First-principles data

rev-vdW-DF2 run on SiCl3 adsorbed on Si-terminated tetragonal MoSi2(112) precovered with 16.9 F per nm², 1.24 nm² cell (remark: the surface itself rearranges; the layer rearranges into a higher form than its reference, and a lower one may exist; may include a further rebuilding of the surface) finished: net Bader charge on the adsorbate = 0.18 e, work function change on adsorption = -0.10 eV, highest harmonic wavenumber of the adsorbate = 588 cm-1